{"formula": "Zn2BiSb3", "sg": "P2_1/c", "xc": "DFT-r2SCAN", "κL along the highest-κ direction at 300 K (r2SCAN, BTE) [W/m-K]": 6.32}
{"formula": "Ag2Ga2TeS3", "sg": "C2", "xc": "DFT-r2SCAN", "κL along the highest-κ direction at 300 K (r2SCAN, BTE) [W/m-K]": 0.72}
{"formula": "InTaO4", "sg": "I41md", "case": "temperature: 300", "xc": "DFT-r2SCAN", "κL along the highest-κ direction at 300 K (r2SCAN, BTE) [W/m-K]": 11.35, "isotopically pure average lattice thermal conductivity at 300 K (r2SCAN, BTE) [W/m-K]": 10.05, "four-phonon contribution to the total scattering rate of heat-carrying phonons at 300 K (BTE, r2SCAN) [%]": 6.2, "Λ50 at 300 K (phonon BTE, r2SCAN) [nm]": 38.0, "r2SCAN-BTE κl ∥ a at 300 K [W/m-K]": 9.39, "component of the lattice thermal conductivity tensor along b at 300 K (DFT-r2SCAN, BTE) [W/m-K]": 9.39}
{"formula": "ScAlF6", "sg": "R-3", "case": "temperature: 300", "xc": "DFT-r2SCAN", "κL along the highest-κ direction at 300 K (r2SCAN, BTE) [W/m-K]": 6.72, "isotopically pure average lattice thermal conductivity at 300 K (r2SCAN, BTE) [W/m-K]": 5.62, "four-phonon contribution to the total scattering rate of heat-carrying phonons at 300 K (BTE, r2SCAN) [%]": 15.7, "Λ50 at 300 K (phonon BTE, r2SCAN) [nm]": 5.7, "r2SCAN-BTE κl ∥ a at 300 K [W/m-K]": 5.08, "component of the lattice thermal conductivity tensor along b at 300 K (DFT-r2SCAN, BTE) [W/m-K]": 5.08}
{"formula": "MgAlAsSe", "sg": "R3m", "case": "temperature: 300, grain: 20", "xc": "DFT-r2SCAN", "κL along the highest-κ direction at 300 K (r2SCAN, BTE) [W/m-K]": 33.12, "isotopically pure average lattice thermal conductivity at 300 K (r2SCAN, BTE) [W/m-K]": 31.63, "four-phonon contribution to the total scattering rate of heat-carrying phonons at 300 K (BTE, r2SCAN) [%]": 14.4, "Λ50 at 300 K (phonon BTE, r2SCAN) [nm]": 109.5, "r2SCAN-BTE κl ∥ a at 300 K [W/m-K]": 33.12, "component of the lattice thermal conductivity tensor along b at 300 K (DFT-r2SCAN, BTE) [W/m-K]": 33.12}
{"formula": "GaSi2P", "sg": "R3m", "case": "temperature: 300, grain: 20", "xc": "DFT-r2SCAN", "κL along the highest-κ direction at 300 K (r2SCAN, BTE) [W/m-K]": 65.84, "isotopically pure average lattice thermal conductivity at 300 K (r2SCAN, BTE) [W/m-K]": 65.09, "four-phonon contribution to the total scattering rate of heat-carrying phonons at 300 K (BTE, r2SCAN) [%]": 5.7, "Λ50 at 300 K (phonon BTE, r2SCAN) [nm]": 370.8, "r2SCAN-BTE κl ∥ a at 300 K [W/m-K]": 65.84, "component of the lattice thermal conductivity tensor along b at 300 K (DFT-r2SCAN, BTE) [W/m-K]": 65.84}
{"formula": "HgCd2SeS2", "sg": "Cmc2_1", "xc": "r2SCAN+rVV10", "κL along the highest-κ direction at 300 K (r2SCAN, BTE) [W/m-K]": 1.15}
{"formula": "In4C6Te5", "sg": "P3m1", "case": "temperature: 300", "xc": "r2SCAN+rVV10", "remark": "without scattering by electrons", "κL along the highest-κ direction at 300 K (r2SCAN, BTE) [W/m-K]": 102.70, "isotopically pure average lattice thermal conductivity at 300 K (r2SCAN, BTE) [W/m-K]": 73.92, "r2SCAN-BTE κl ∥ a at 300 K [W/m-K]": 102.70, "component of the lattice thermal conductivity tensor along b at 300 K (DFT-r2SCAN, BTE) [W/m-K]": 102.70, "κL,c(300 K) from DFT (r2SCAN) + phonon BTE [W/m-K]": 0.39}
{"formula": "aragonite (calcium carbonate)", "case": "temperature: 300", "measured": "thermal conductivity 2.24 W/(m K) (aragonite, 293 K)", "xc": "DFT-r2SCAN", "κL along the highest-κ direction at 300 K (r2SCAN, BTE) [W/m-K]": 2.55, "isotopically pure average lattice thermal conductivity at 300 K (r2SCAN, BTE) [W/m-K]": 2.55, "four-phonon contribution to the total scattering rate of heat-carrying phonons at 300 K (BTE, r2SCAN) [%]": 23.0, "Λ50 at 300 K (phonon BTE, r2SCAN) [nm]": 6.8, "r2SCAN-BTE κl ∥ a at 300 K [W/m-K]": 2.51, "component of the lattice thermal conductivity tensor along b at 300 K (DFT-r2SCAN, BTE) [W/m-K]": 2.40}
{"formula": "Cu2ZnSnSe2S2", "sg": "Fmm2", "xc": "DFT-r2SCAN", "κL along the highest-κ direction at 300 K (r2SCAN, BTE) [W/m-K]": 8.14}
{"formula": "MgIn2SnP4", "sg": "I-42m", "case": "temperature: 300", "xc": "r2SCAN+rVV10", "κL along the highest-κ direction at 300 K (r2SCAN, BTE) [W/m-K]": 25.32, "isotopically pure average lattice thermal conductivity at 300 K (r2SCAN, BTE) [W/m-K]": 26.01, "four-phonon contribution to the total scattering rate of heat-carrying phonons at 300 K (BTE, r2SCAN) [%]": 17.4, "Λ50 at 300 K (phonon BTE, r2SCAN) [nm]": 394.0, "r2SCAN-BTE κl ∥ a at 300 K [W/m-K]": 25.02, "component of the lattice thermal conductivity tensor along b at 300 K (DFT-r2SCAN, BTE) [W/m-K]": 25.02}
{"formula": "Be2AuAlO4", "sg": "P-3m1", "case": "temperature: 300", "xc": "DFT-r2SCAN", "κL along the highest-κ direction at 300 K (r2SCAN, BTE) [W/m-K]": 71.84, "isotopically pure average lattice thermal conductivity at 300 K (r2SCAN, BTE) [W/m-K]": 54.53, "four-phonon contribution to the total scattering rate of heat-carrying phonons at 300 K (BTE, r2SCAN) [%]": 5.4, "Λ50 at 300 K (phonon BTE, r2SCAN) [nm]": 37.0, "r2SCAN-BTE κl ∥ a at 300 K [W/m-K]": 71.84, "component of the lattice thermal conductivity tensor along b at 300 K (DFT-r2SCAN, BTE) [W/m-K]": 71.84}